## Zn2In(BO3)Br2 (R3)
at 0 K, r2SCAN results
largest component of the clamped Pockels tensor: 24.07 pm/V
clamped Pockels figure of merit n³r maximised over direction: 138.1 pm/V
max. n³r^S/ε (ε parallel to the field): 12.26 pm/V